First-principles data

According to r2SCAN on HSE06 geometries, Mg on In's site next to Ti on In's site in bixbyite In2O3 (Ia-3) (charge +1, spin 1/2, on the In site with 6 O at a mean 2.18 Å and the In site with 6 O at a mean 2.19 Å, about C1 symmetry, nucleus: In with 6 O at 2.10 to 2.48 Å, 4.6 Å from the atom with the most spin) (remark: a lower, rearranged state exists) has a quadrupole coupling eQVzz/h of ¹¹⁵In of -129 MHz and a net spin on the atom (in its Voronoi cell) of 0.001 electrons.